1. PrH2 in Fm-3m: GGA-PBE (remark: 4f moments left out) magnetic moment 0.0 μB per atom
2. CuO₅Ti₂ in C2/c: r2SCAN+U max. atomic moment 0.65 Bohr magnetons, saturation magnetic polarisation Js 0.00 T, lowest energy among non-FM spin configurations, referenced to FM -18 meV per magnetic atom
3. F₅Re in I4/m: r²SCAN magnetic moment 0.0 μB per atom
4. FeGeNa in P4/nmm: r²SCAN max. atomic moment 2.84 Bohr magnetons, saturation magnetic polarisation Js 0.00 T, absolute spin polarisation at the Fermi level 0.0 %, lowest energy among non-FM spin configurations, referenced to FM -166 meV per magnetic atom
5. AsAt₃Ba₃ in Pmmm: the RPA on the volume (on PBEsol's orbitals) V0 (RPA) 46.95 A^3/atom
6. BiSF in P63/mmc: r²SCAN magnetic moment 0.0 μB per atom
7. Mg₃N₂ in P4₂/nmc: HSE magnetic moment 0.0 μB per atom
8. CaMnZnSb2 in P-3m1: r²SCAN atomic volume 26 A^3/atom
9. CaRh2As2 in I4/mmm, no spin: r²SCAN formation energy per atom -0.8 eV/atom
10. Hf2CuAl3 in R-3m: r²SCAN max. atomic moment 0.18 Bohr magnetons, saturation magnetic polarisation Js 0.07 T, absolute spin polarisation at the Fermi level 17 %, lowest energy among non-FM spin configurations, referenced to FM 3 meV per magnetic atom
11. MnFeF6 in P2/c: r2SCAN+U max. atomic moment 4.03 Bohr magnetons, saturation magnetic polarisation Js 0.00 T, lowest energy among non-FM spin configurations, referenced to FM -64 meV per magnetic atom
12. CaNiRh in P4122: r²SCAN ρ_calc 6.88 g cm⁻³, cohesive energy 4.40 eV/atom, total density of states (TDOS) at EF 0.56 per eV per atom
13. Ni₈Y₂Zn₉ in R3̄m: r²SCAN ρ_calc 7.90 g cm⁻³, decomposition energy ΔEd (compound minus competing phases) 80 meV per atom, cohesive energy 3.35 eV/atom, total density of states (TDOS) at EF 0.59 per eV per atom
14. Mn₂O₅P in C2/c: r2SCAN+U atomic volume 12 A^3/atom
15. FeH₄Mg in Cmcm: HSE theoretical smallest direct gap 3.09 eV
16. BeGeOs in I4mm: r²SCAN formation energy per atom -0.2 eV/atom
17. GdFeC2 in Amm2: r2SCAN+rVV10 ρ_calc 7.84 g cm⁻³, decomposition energy ΔEd (compound minus competing phases) 10 meV per atom, cohesive energy 6.41 eV/atom, total density of states (TDOS) at EF 0.34 per eV per atom
18. K₃NiO₃ in C2/m: r²SCAN formation energy per atom -1.4 eV/atom
19. (C₆H₄O₂)(Cl₂) in P1̄: r2SCAN+D4 ρ_calc 1.54 g cm⁻³, decomposition energy ΔEd (compound minus competing phases) 409 meV per atom
20. CsInF3 in Fm-3m: r2SCAN, on the structure from r2SCAN, of the electrons alone n_r2SCAN 1.663, r2SCAN birefringence 0.000
21. Au3InCl6 in R-3: HSEsol atomic volume 30 A^3/atom
22. C₂H₂NCl₂ in C2/m: r2SCAN+D4 atomic volume 14 A^3/atom
23. Co3ZrTa2Te4 in P3m1: r2SCAN+rVV10 max. atomic moment 1.04 Bohr magnetons, saturation magnetic polarisation Js 0.00 T, lowest energy among non-FM spin configurations, referenced to FM -12 meV per magnetic atom
24. CCd₂NNi₆ in P4/mmm: r²SCAN formation energy per atom 0.0 eV/atom